Simulation summary

A C atom (in CO; bonded to O, and to 3 Co of the surface) of the adsorbed product of the step Mo(CO)6 → Mo(CO)5* + CO* on bare Co(0001) (coverage 1.19 per nm²) was studied in r2SCAN+rVV10 (remark: the product may have lower forms), where its C–O bond length equals 1.18 angstrom, its closest C–Co contact distance to the surface equals 1.95 angstrom, its d_max(C–Co_surf) equals 2.01 angstrom and its z − z(top heavy atom of the adsorbate-free surface) equals 1.5 angstrom. Within r2SCAN+rVV10, a C atom (bonded to 2 O, and to N and 2 Ta of the surface) of intact adsorbed CO2 on bare, distorted (100) surface of cubic TaN (θ = 0.65 nm⁻²) (remark: the thin slab distorts; the surface is metastable, as it has a lower form; a bond of the surface opens) is found to have a C–O bond length of 1.37 angstrom, a carbon–nitrogen bond distance to the surface of 1.41 angstrom, a carbon–tantalum bond distance to the surface of 2.27 angstrom and a z − z(top heavy atom of the adsorbate-free surface) of 1.0 angstrom. Within r2SCAN+rVV10, a C atom (in C11H10Co2O5; bonded to O and Co, and to Pt of the surface; one of 3 alike) of the adsorbed product of the step CCTBA → CO* + C11H10Co2O5* (CCTBA dissociates at its Co-C bond) on pristine Pt(111) (θ = 0.94 nm⁻²) (remark: the program warned about the relaxation's electronic state; the product may have lower forms) is found to have a C–O bond length of 1.17 angstrom, a C–Co bond length of 1.97 angstrom, a carbon–platinum bond distance to the surface of 1.96 angstrom and a z − z(top heavy atom of the adsorbate-free surface) of 2.1 angstrom. A C atom (in C3NiO3; bonded to O and Ni; one of 2 alike) of the adsorbed product of the step Ni(CO)4 → Ni(CO)3* + CO on surface-hydroxylated m-HfO2(-111) (2.3 OH_t and 2.3 OH_br per nm²) (θ = 0.76 nm⁻²) was studied in r2SCAN+rVV10 (remark: the product may have lower forms), where its C–O bond length equals 1.14 angstrom, its C–Ni bond length equals 1.79 angstrom and its z − z(top heavy atom of the adsorbate-free surface) equals 1.5 angstrom.